When YbYSn4 (Amm2, No. 38) is calculated with DFT (PBEsol), the electrical resistivity due to phonon scattering at 300 K along the least resistive direction is 14.18 micro-ohm cm, the maximum-to-minimum directional resistivity ratio is 1.90, the Ziman resistivity ρ_e-ph at T = 77 K is 4.23 micro-ohm cm, the phonon-limited TCR at 300 K is 0.345 % per K, the τ_Drude(300 K) is 10.5 fs and the PBEsol plasma energy is 4.76 eV.

When CaNi2Si2 (I4/mmm, No. 139) is calculated with DFT (r2SCAN), the electrical resistivity due to phonon scattering at 300 K along the least resistive direction is 12.32 micro-ohm cm, the maximum-to-minimum directional resistivity ratio is 1.10, the phonon contribution to the resistivity at 77 K (Ziman formula, r2SCAN meta-GGA) is 1.73 micro-ohm cm, the temperature coefficient of the phonon-limited resistivity at 300 K in r2SCAN is 0.382 % per K, the τ_Drude (300 K, r2SCAN) is 12.3 fs and the Drude plasma frequency calculated with r2SCAN is 5.51 eV.

When ZrSnTe (P4/nmm, No. 129) is calculated with DFT (PBEsol), the electrical resistivity due to phonon scattering at 300 K along the least resistive direction is 21.24 micro-ohm cm, the maximum-to-minimum directional resistivity ratio is 7.55, the Ziman resistivity ρ_e-ph at T = 77 K is 4.84 micro-ohm cm, the phonon-limited TCR at 300 K is 0.358 % per K, the τ_Drude(300 K) is 29.0 fs and the PBEsol plasma energy is 2.38 eV.

We ran DFT (r2SCAN) on LaIrSi2 (Cmcm, No. 63) and found that its electrical resistivity due to phonon scattering at 300 K along the least resistive direction is 21.69 micro-ohm cm, its maximum-to-minimum directional resistivity ratio is 4.89, its phonon contribution to the resistivity at 77 K (Ziman formula, r2SCAN meta-GGA) is 4.92 micro-ohm cm, its temperature coefficient of the phonon-limited resistivity at 300 K in r2SCAN is 0.371 % per K, its τ_Drude (300 K, r2SCAN) is 7.0 fs and its Drude plasma frequency calculated with r2SCAN is 4.67 eV.

We ran DFT (PBEsol) on MgZrRh2 (Fm-3m, No. 225) and found that its electrical resistivity due to phonon scattering at 300 K along the least resistive direction is 10.14 micro-ohm cm, its maximum-to-minimum directional resistivity ratio is 1.00, its Ziman resistivity ρ_e-ph at T = 77 K is 1.59 micro-ohm cm, its phonon-limited TCR at 300 K is 0.363 % per K, its τ_Drude(300 K) is 36.3 fs and its PBEsol plasma energy is 3.65 eV.

When CsRuHgAs (P4/nmm, No. 129) is calculated with DFT (PBEsol), the electrical resistivity due to phonon scattering at 300 K along the least resistive direction is 25.43 micro-ohm cm, the maximum-to-minimum directional resistivity ratio is 77.91, the Ziman resistivity ρ_e-ph at T = 77 K is 8.78 micro-ohm cm, the phonon-limited TCR at 300 K is 0.34 % per K, the τ_Drude(300 K) is 11.3 fs and the PBEsol plasma energy is 3.38 eV.

We ran DFT (r2SCAN) on CaZn (Cmcm, No. 63) and found that its electrical resistivity due to phonon scattering at 300 K along the least resistive direction is 11.39 micro-ohm cm, its maximum-to-minimum directional resistivity ratio is 3.08, its phonon contribution to the resistivity at 77 K (Ziman formula, r2SCAN meta-GGA) is 3.45 micro-ohm cm, its temperature coefficient of the phonon-limited resistivity at 300 K in r2SCAN is 0.348 % per K, its τ_Drude (300 K, r2SCAN) is 10.4 fs and its Drude plasma frequency calculated with r2SCAN is 5.15 eV.

We ran DFT (PBEsol) on ThMgGe (I4/mmm, No. 139) and found that its electrical resistivity due to phonon scattering at 300 K along the least resistive direction is 15.10 micro-ohm cm, its maximum-to-minimum directional resistivity ratio is 2.97, its Ziman resistivity ρ_e-ph at T = 77 K is 3.35 micro-ohm cm, its phonon-limited TCR at 300 K is 0.36 % per K, its τ_Drude(300 K) is 20.6 fs and its PBEsol plasma energy is 3.50 eV.

We ran DFT (PBEsol) on ThIn3 (Pm-3m) and found that its electrical resistivity due to phonon scattering at 300 K along the least resistive direction is 8.56 micro-ohm cm, its maximum-to-minimum directional resistivity ratio is 1.00, its Ziman resistivity ρ_e-ph at T = 77 K is 1.77 micro-ohm cm, its phonon-limited TCR at 300 K is 0.34 % per K, its τ_Drude(300 K) is 13.8 fs and its PBEsol plasma energy is 6.43 eV.

When Li2BeSi (R-3m, No. 166) is calculated with DFT (PBEsol), the electrical resistivity due to phonon scattering at 300 K along the least resistive direction is 17.88 micro-ohm cm, the maximum-to-minimum directional resistivity ratio is 10.18, the Ziman resistivity ρ_e-ph at T = 77 K is 2.22 micro-ohm cm, the phonon-limited TCR at 300 K is 0.46 % per K, the τ_Drude(300 K) is 23.7 fs and the PBEsol plasma energy is 2.84 eV.

When ScAu2 (I4/mmm) is calculated with DFT (r2SCAN), the electrical resistivity due to phonon scattering at 300 K along the least resistive direction is 9.61 micro-ohm cm.

When delafossite CoPtO2 is calculated with DFT (PBEsol), the electrical resistivity due to phonon scattering at 300 K along the least resistive direction is 2.70 micro-ohm cm, the maximum-to-minimum directional resistivity ratio is 922.91, the Ziman resistivity ρ_e-ph at T = 77 K is 0.68 micro-ohm cm, the phonon-limited TCR at 300 K is 0.36 % per K, the τ_Drude(300 K) is 56.7 fs and the PBEsol plasma energy is 4.62 eV.

We ran DFT (PBEsol) on BaGa4 (I4/mmm, No. 139) and found that its electrical resistivity due to phonon scattering at 300 K along the least resistive direction is 16.11 micro-ohm cm, its maximum-to-minimum directional resistivity ratio is 1.94, its Ziman resistivity ρ_e-ph at T = 77 K is 3.57 micro-ohm cm, its phonon-limited TCR at 300 K is 0.35 % per K, its τ_Drude(300 K) is 10.8 fs and its PBEsol plasma energy is 4.85 eV.

We ran DFT (PBEsol) on ReGa (P6_3/mmc, No. 194) and found that its electrical resistivity due to phonon scattering at 300 K along the least resistive direction is 42.11 micro-ohm cm, its maximum-to-minimum directional resistivity ratio is 1.15 and its ρ(300 K) for 8 nm × 8 nm wire is 62.8 micro-ohm cm.

When cubic ReO3 (Pm-3m) is calculated with DFT (PBEsol), the electrical resistivity due to phonon scattering at 300 K along the least resistive direction is 5.23 micro-ohm cm, the maximum-to-minimum directional resistivity ratio is 1.00 and the ρ(300 K) for 8 nm × 8 nm wire is 11.7 micro-ohm cm.

We ran DFT (r2SCAN) on ScTi2N2 (Immm) and found that its electrical resistivity due to phonon scattering at 300 K along the least resistive direction is 23.51 micro-ohm cm.